First-principles data

Q: What does SOGGA give for LuCoSi (space group P4/nmm)?
A: The theoretical band gap is 0.00 eV.

Task: estimate the PBEsol+U result for TiGeO4 (space group I-4m2, no. 119) ((110) in-plane biaxial strain of -3.6%, no out-of-plane cell relaxation).
Answer: theoretical band gap 2.69 eV

Task: estimate the HSE12 result for TiNbTa4C6 (space group C2/m, no. 12).
Answer: theoretical band gap 0.00 eV

Q: What does PET-OMAD-S (machine-learned potential) give for Ga2AlN3 (space group I-4m2, no. 119) (pressurized to 7.5 GPa)?
A: The isotropic average of the lattice thermal conductivity tensor at 300 K is 128.2 W m-1 K-1, the phonon thermal conductivity perpendicular to the c-axis at 300 K is 141.8 W m-1 K-1 and the average lattice thermal conductivity of the isotopically pure crystal at 300 K is 141.3 W m-1 K-1.

Q: What does vdW-DF3-opt2 give for NbCoPd (space group Imm2)?
A: The electronic density of states near the Fermi level (within about 0.4 eV) is 0.885 states/eV per atom.

Q: What does OFR2 give for Ba2Al7Ge (space group P-4m2, no. 115)?
A: The electronic density of states near the Fermi level (within about 0.2 eV) is 0.218 states/eV per atom.

Task: estimate the CHGNet 0.3.0 (machine-learned potential) result for CaCu5-type SrPt5 (-1.2% isotropic strain within the (10-10) plane).
Answer: E(ε) − E(0) 3.517 meV per atom and half-trace of the in-plane stress tensor (compression negative) -2.419 GPa

Q: What does LDA give for Mg3NiO4 (space group Pm-3m, no. 221) (-3% [110] uniaxial strain)?
A: The magnetic moment per atom is 0.00 μB per atom.

Task: estimate the PBEsol result for ScAg4Al (space group F-43m, no. 216) (at the lattice parameters of ScCu4Al).
Answer: electronic density of states near the Fermi level (within about 0.2 eV) 0.240 states/eV per atom

Q: What does PET-OMAD-S (machine-learned potential) give for NaHClBr (space group Cm, no. 8)?
A: The cell volume per atom is 25.7 Å³ per atom.

Q: What does PBEsol give for Cs2PbZn2Se4 (space group C2/m, no. 12)?
A: The conduction-band effective mass is 0.41 m₀.

Q: What does Stillinger-Weber (force field) give for CdHg2Zn2Se5 (space group Imm2)?
A: The bulk elastic modulus is 57 GPa.

Task: estimate the PET-OMAD-S (machine-learned potential) result for La2SbAs (space group R-3m, no. 166) (remark: without LO-TO splitting).
Answer: highest optical phonon frequency at Γ 172 1/cm

Q: What does r2SCAN give for Zr4PtCu (space group Cmmm, no. 65)?
A: The lowest zone-center optical phonon frequency (negative if imaginary) is 53.86 1/cm.

Q: What does r2SCAN give for GaAl3N3As (space group P3m1, no. 156) ((0001) in-plane biaxial strain of -2.4%, no out-of-plane cell relaxation)?
A: The electronic density of states near the Fermi level (within about 0.2 eV) is 0.150 states/eV per atom and the half-trace of the in-plane stress tensor (compression negative) is -8.405 GPa.

Q: What does r²SCAN+D3(BJ) give for beryllium selenide (BeSe) (space group P-3m1, no. 164)?
A: The lowest zone-center optical phonon frequency (negative if imaginary) is 96.00 1/cm, the isotropic average of the lattice thermal conductivity tensor at 300 K is 40.19 W m-1 K-1, the phonon thermal conductivity perpendicular to the c-axis at 300 K is 59.07 W m-1 K-1, the lattice contribution to the c-axis thermal conductivity at 300 K is 2.431 W m-1 K-1 and the average lattice thermal conductivity of the isotopically pure crystal at 300 K is 46.88 W m-1 K-1.